DFT results

## tetragonal Y5SnTe4 [I4/m]
r2SCAN+rVV10 results
elastic constant (C16): 23.8 GPa